{"formula": "V3Cr", "sg": "P4/mmm", "case": "(110) surface plane, 4.1 Å slab", "xc": "DFT-HSE06", "electron work function [eV]": 4.73}
{"formula": "GeTe", "case": "Se_Te in a sheet, x_Se = 6.25%", "xc": "HISS+SOC", "remark": "doubtful: differences from other cells or methods may come from unequal k-meshes, smearings or other settings", "valence band maximum below the vacuum level [eV]": 5.79}
{"formula": "TaNb4Cu4Si4", "sg": "I4/m", "xc": "DFT (LDA)", "density of states within about 0.4 eV of the Fermi energy [states/eV per atom]": 0.329}
{"formula": "LaPd2O4", "sg": "I4_1/a", "case": "neutral O_i, supercell of 28 atoms", "xc": "DFT-r2SCAN", "maximum host-atom displacement [Å]": 0.675}